Computed values

- Ga₈P₃As₅ in Amm2, no. 38: SCAN (remark: doubtful: it includes the strain energy of another functional's geometry) E_form -0.40 eV/atom
- WMoN₂ in P3m1, no. 156: DFT (LDA) E_form -0.97 eV/atom